Calculated properties

According to DFT-HSE06, the V_Ga–Te_P pair in GaP (charge +1, spin 3/2, about C3v symmetry, nucleus: P with 4 Ga at 2.36 to 2.37 Å, 3.79 Å from the atom with the most spin, mean of 3 alike) (remark: the ground state is unsure; the isotropic part lacks core polarization) has an isotropic ³¹P hyperfine coupling a of 14.8 MHz and an axial ³¹P hyperfine coupling b (A∥ = a + 2b) of 6.36 MHz.